Simulation summary

Ba4N2FBr (R-3m), C substituting for N, 1 in 8 by DFT (LDA) (remark: doubtful: it includes the strain energy of another functional's geometry) -> energy of substitution 4.35 eV
orthorhombic ordered ScSe0.25S0.75 (#65), P_S (site 1 of 2), 1 in 12 by PET-MAD-S 1.6 (machine-learned potential) -> energy of substitution 0.57 eV
MgLa2SnO6 (R-3), Zr substituting for La, 1 in 6 by PET-OMat-S (machine-learned potential) -> energy of substitution 1.58 eV
Ni2As (Fm-3m), Pt substituting for Ni, 1 in 16 by DFT-PBEsol -> energy of substitution 0.36 eV
triclinic Ca2NiTe4O10Cl2 (#2), Bi_Te (4-fold site), 1 in 8 by DFT-PBEsol -> energy of substitution -0.05 eV
tetragonal ZrRh5Si (#123), Fe_Rh (11-fold site), 1 in 20 by DFT-HSE06 (remark: doubtful: it includes the strain energy of another functional's geometry) -> energy of substitution 0.51 eV
tetragonal La3Zn2Ga (#123), Li_Zn, 1 in 8 by vdW-DF (remark: doubtful: it includes the strain energy of another functional's geometry) -> energy of substitution 0.74 eV
rhombohedral SnGe11 (#146), P_Ge (site 2 of 7), 1 in 44 by DFT-PBEsol (remark: doubtful) -> energy of substitution 0.47 eV